* diamond cubic silicon, F(i)-Sn(Si) complex, overall spin moment 1 μB when the defect charge is 0, 0 μB when it is -1, metastable arrangement when it is 0: r2SCAN (remark: one charge is never the lowest (negative U); such values missed their lab check) effective phonon energy (charge 0, along the 0/-1 configuration coordinate) 24 meV, relaxation energy (charge -1, from the geometry of charge 0) 0.13 eV, Huang Rhys factor (charge -1, from the geometry of charge 0) 4.9, effective phonon energy (charge -1, along the 0/-1 configuration coordinate) 27 meV, emission width at 0 K (electron capture at charge 0) 0.15 eV
* monoclinic zirconium oxide in P2_1/c, Ag(Zr), overall spin moment 1 μB when the defect charge is +2, 0 μB when it is +1, metastable arrangement when it is +1: DD-r2SCAN (remark: the same atoms are lower as another defect; such values missed their lab check) effective phonon energy (charge +2, along the +2/+1 configuration coordinate) 35 meV, relaxation energy (charge +1, from the geometry of charge +2) 1.21 eV, Huang Rhys factor (charge +1, from the geometry of charge +2) 28, effective phonon energy (charge +1, along the +2/+1 configuration coordinate) 38 meV, emission width at 0 K (electron capture at charge +2) 0.56 eV
* ZB gallium(III) arsenide, V(Ga)-Zn(Ga) complex, total spin moment of 1 μB in the -1 charge state and 0 μB in the -2 charge state: DD-r2SCAN (remark: the same atoms are lower as another defect; the spin is unsure; the pair isn't bound at some charges; such values missed their lab check) effective phonon energy (charge -1, along the -1/-2 configuration coordinate) 11 meV, relaxation energy (charge -2, from the geometry of charge -1) 0.23 eV, Huang Rhys factor (charge -2, from the geometry of charge -1) 17, effective phonon energy (charge -2, along the -1/-2 configuration coordinate) 13 meV, emission width at 0 K (electron capture at charge -1) 0.14 eV
* β-silicon nitride, C(Si)-C(Si) complex, overall spin moment 1 μB when the defect charge is +1, 0 μB when it is 0, metastable arrangement when it is +1: r2SCAN (remark: the pair isn't bound at some charges; such values missed their lab check) effective phonon energy (charge +1, along the +1/0 configuration coordinate) 54 meV, relaxation energy (charge 0, from the geometry of charge +1) 0.77 eV, Huang Rhys factor (charge 0, from the geometry of charge +1) 11, effective phonon energy (charge 0, along the +1/0 configuration coordinate) 63 meV, emission width at 0 K (electron capture at charge +1) 0.61 eV
* wurtzite gallium(III) nitride in P6_3mc, V(Ga)-Ca(Ga) complex, total spin moment of 2 μB in the +2 charge state and 1 μB in the +1 charge state: r2SCAN (remark: the same atoms are lower as another defect; one charge would lose its carrier to a band; such values missed their lab check) effective phonon energy (charge +2, along the +2/+1 configuration coordinate) 28 meV, relaxation energy (charge +1, from the geometry of charge +2) 0.44 eV, Huang Rhys factor (charge +1, from the geometry of charge +2) 12, effective phonon energy (charge +1, along the +2/+1 configuration coordinate) 27 meV, emission width at 0 K (electron capture at charge +2) 0.33 eV